An O atom (bonded to 4 In; 3.36 Å from the defect) at an O vacancy (charge 0; the missing O was bonded to 3 In and 1 Ga; nearest metals Ga at 1.6 Å, In at 2.0 Å, In at 2.3 Å, In at 2.7 Å and Ga at 3.4 Å) in amorphous In-Ga oxide (In:Ga = 3:1) was studied in r2SCAN meta-GGA (remark: not checked against measurements; a learned potential made the glass; it may ionize in a larger cell; with the core hole its sign may differ), where its initial-state O 1s binding-energy shift (relative to its element's mean in the defect-free film) equals 0.10 eV and its initial-state O 1s binding-energy shift (relative to the same atom without the defect) equals -0.06 eV.

Within r2SCAN meta-GGA, an O atom (bonded to 1 In, 1 Ga and 1 Zn; to 2 In, 1 Ga and 1 Zn without the defect; 2.86 Å from the defect) at an O vacancy (charge +2; the missing O was bonded to 2 In and 1 Ga; nearest metals In at 2.5 Å, Ga at 2.6 Å, In at 2.6 Å, In at 3.2 Å and In at 3.5 Å) in a-In–Ga–Zn–O with cation ratio In:Ga:Zn = 4:1:1 (remark: not checked against measurements; a learned potential made the glass; without the cell's charged background, about 0.2 eV higher per unit of positive charge; with the core hole its sign may differ) is found to have an initial-state O 1s binding-energy shift (relative to its element's mean in the defect-free film) of -0.01 eV and an initial-state O 1s binding-energy shift (relative to the same atom without the defect) of -0.09 eV.

Within r2SCAN meta-GGA, an O atom (of a hydroxyl; neighbours Ga at 1.85 Å (which has 4 O), Ga at 1.87 Å (5 O); H at 1.062 Å; 1.06 Å from the defect) at interstitial H (charge -1; as a hydroxyl; nearest metals Ga at 2.3 Å, Ga at 2.5 Å, Ga at 2.5 Å, Ga at 2.9 Å and In at 3.3 Å) in a-In–Ga–Zn–O with cation ratio In:Ga:Zn = 1:4:1 (remark: not checked against measurements; a learned potential made the glass; metals trap two of the electrons, and in HSE06 such forms are almost never as stable as charge +1; includes a lasting rearrangement of the glass; without the cell's charged background, about 0.2 eV higher per unit of positive charge; with the core hole its sign may differ) is found to have an initial-state O 1s binding-energy shift (relative to its element's mean in the defect-free film) of 0.57 eV and an initial-state O 1s binding-energy shift (relative to the same atom without the defect) of 0.56 eV.

An O atom (bonded to 1 In, 1 Ga and 1 Zn; 3.41 Å from the defect) at interstitial H (charge +1; as a hydroxyl; nearest metals Zn at 2.6 Å, In at 2.6 Å, In at 2.7 Å, Zn at 2.9 Å and Ga at 3.2 Å) in a-InGaZnO₄ obtained at a quenching rate of 270 K ps⁻¹ was studied in r2SCAN meta-GGA (remark: not checked against measurements; a learned potential made the glass; includes a lasting rearrangement of the glass; without the cell's charged background, about 0.2 eV higher per unit of positive charge; with the core hole its sign may differ), where its initial-state O 1s binding-energy shift (relative to its element's mean in the defect-free film) equals -0.11 eV and its initial-state O 1s binding-energy shift (relative to the same atom without the defect) equals 0.17 eV.

An O atom (neighbours In at 2.05 Å (which has 6 O), In at 2.07 Å (6 O), In at 2.29 Å (5 O), In at 2.50 Å (4 O); 3.19 Å from the defect) at an O vacancy holding one H (charge -1; as H on metal; the missing O was bonded to 2 In and 2 Zn; nearest metals In at 1.4 Å, In at 2.3 Å, Zn at 2.4 Å, Zn at 3.1 Å and Zn at 3.1 Å) in a-In–Ga–Zn–O with cation ratio In:Ga:Zn = 2:1:3 was studied in r2SCAN meta-GGA (remark: not checked against measurements; a learned potential made the glass; it may ionize in a larger cell; metals trap two of the electrons, and in HSE06 such forms are almost never as stable as charge +1; without the cell's charged background, about 0.2 eV higher per unit of positive charge; with the core hole its sign may differ), where its initial-state O 1s binding-energy shift (relative to its element's mean in the defect-free film) equals -0.34 eV and its initial-state O 1s binding-energy shift (relative to the same atom without the defect) equals -0.50 eV.

Within r2SCAN meta-GGA, an O atom (bonded to 3 In and 1 Zn; 3.03 Å from the defect) at an O vacancy (charge +2; the missing O was bonded to 3 In and 1 Zn; nearest metals In at 2.2 Å, Zn at 2.2 Å, In at 2.5 Å, In at 2.5 Å and Zn at 3.2 Å) in amorphous In-Zn-O with In:Zn = 1:2 (remark: not checked against measurements; a learned potential made the glass; includes a lasting rearrangement of the glass; without the cell's charged background, about 0.2 eV higher per unit of positive charge; with the core hole its sign may differ) is found to have an initial-state O 1s binding-energy shift (relative to its element's mean in the defect-free film) of 0.46 eV and an initial-state O 1s binding-energy shift (relative to the same atom without the defect) of 0.14 eV.

An O atom (bonded to 2 In and 1 Zn; 3.94 Å from the defect) at an O vacancy (charge +2; the missing O was bonded to 1 In, 2 Ga and 1 Zn; nearest metals Zn at 2.2 Å, Ga at 2.3 Å, Ga at 2.4 Å, In at 2.5 Å and Zn at 3.4 Å) in a-In–Ga–Zn–O with cation ratio In:Ga:Zn = 3:1:2 was studied in r2SCAN meta-GGA (remark: not checked against measurements; a learned potential made the glass; without the cell's charged background, about 0.2 eV higher per unit of positive charge; with the core hole its sign may differ), where its initial-state O 1s binding-energy shift (relative to its element's mean in the defect-free film) equals -0.40 eV and its initial-state O 1s binding-energy shift (relative to the same atom without the defect) equals -0.06 eV.

An O atom (bonded to 1 In, 1 Ga and 1 Zn; 3.83 Å from the defect) at an O vacancy holding one H (charge +1; as H on metal; the missing O was bonded to 1 Ga and 3 Zn; nearest metals Ga at 1.8 Å, Zn at 2.1 Å, Zn at 2.4 Å, Zn at 2.5 Å and In at 3.2 Å) in a-In–Ga–Zn–O with cation ratio In:Ga:Zn = 3:2:1 was studied in r2SCAN meta-GGA (remark: not checked against measurements; a learned potential made the glass; without the cell's charged background, about 0.2 eV higher per unit of positive charge; with the core hole its sign may differ), where its initial-state O 1s binding-energy shift (relative to its element's mean in the defect-free film) equals 0.29 eV and its initial-state O 1s binding-energy shift (relative to the same atom without the defect) equals -0.11 eV.